Compound & Method & Remark & Thermodynamic threshold (T = 0 K) [eV] \\
\hline
gas-phase ion-pair formation e⁻ + GeEt3 → GeEt2⁻ + C2H5⁺ + e⁻ & PBE0-D3(BJ)//ωB97X-D3(BJ) & not checked against measurements & 9.45 \\
the gas-phase dissociative ionization e⁻ + Se(SH)2 → Se(SH)⁺ + SH + 2 e⁻ & B2GP-PLYP-D3(BJ)//ωB97X-D3(BJ) & not checked against measurements; a ground state's spin is unsure & 11.13 \\
gas-phase dissociative ionization e⁻ + Mg(tBu)Cl → Mg(tBu) + Cl⁺ + 2 e⁻ & B2GP-PLYP-D3(BJ)//ωB97X-D3(BJ) & not checked against measurements & 17.62 \\
gas-phase dissociative electron attachment e⁻ + AlMe(NMe2)2 → Al(NMe2)2 + CH3⁻ & ωB97M-V//ωB97X-D3(BJ) & not checked against measurements & 3.69 \\
gas-phase dissociative ionization e⁻ + HfCp(NMe2)2 → HfCp(NMe2) + NMe2⁺ + 2 e⁻ & B2GP-PLYP-D3(BJ)//ωB97X-D3(BJ) & not checked against measurements; a ground state's spin is unsure; the ion is taken intact, though it has a lower isomer & 12.89 \\
gas-phase ion-pair dissociation e⁻ + AlFBr$_{2}$ → AlFBr⁺ + Br⁻ + e⁻ & ωB97M-V//ωB97X-D3(BJ) & not checked against measurements & 8.94 \\
gas-phase ion-pair dissociation e⁻ + SbOF → SbO⁺ + F⁻ + e⁻ & ωB97M-V//ωB97X-D3(BJ) & not checked against measurements & 9.45 \\
gas-phase dissociative ionization e⁻ + Ti(C5Me5)(OMe)2 → Ti(OMe)2 + C5Me5⁺ + 2 e⁻ & B2GP-PLYP-D3(BJ)//ωB97X-D3(BJ) & not checked against measurements & 10.74 \\
production of OH⁻ plus SnF(OH) by dissociative attachment of a free electron to vapor-phase SnF(OH)$_{2}$ & ωB97M-V//ωB97X-D3(BJ) & not checked against measurements & -0.06 \\
FeF⁻ formation through loss of neutral CO in DEA to gaseous FeF(CO) & PBE0-D3(BJ)//ωB97X-D3(BJ) & not checked against measurements & 0.07 \\
the gas-phase dissociative electron attachment e⁻ + Ta(CH2Ph)Cl4 → Ta(CH2Ph)Cl3 + Cl⁻ & ωB97M-V//ωB97X-D3(BJ) & not checked against measurements & 0.11 \\
the gas-phase dissociative ionization e⁻ + MoCl3(NEtMe) → MoCl2(NEtMe)⁺ (rearranged) + Cl + 2 e⁻ & PBE0-D3(BJ)//ωB97X-D3(BJ) & not checked against measurements & 10.99 \\